DFT results

Formula	Space group	Case	Theory	Result
hexagonal YGaPb	P-62m	-	SevenNet-0 (machine-learned potential)	formation energy -0.46 eV atom⁻¹
hexagonal TaNbN2	P-6m2	neutral missing N atom, relative to the pure elements, supercell of 36 atoms	MACE-MPA-0 (machine-learned potential)	formation energy E_f 1.83 eV